Task: estimate the MACE-MPA-0 (machine-learned potential) result for Al2NiRu [Fm-3m].
Answer: volume per atom 12.8 Å^3/atom

Q: What does PBE give for RbNa3O2 [P6/mmm]?
A: The ρ_calc is 2.935 g/cm3, the mean distance to the closest neighbouring atom is 2.579 angstrom, the cell parameter a is 6.008 angstrom, the lattice parameter c is 3.375 angstrom and the ⟨d⟩ from the Na site to its 2 NNs is 2.420 angstrom.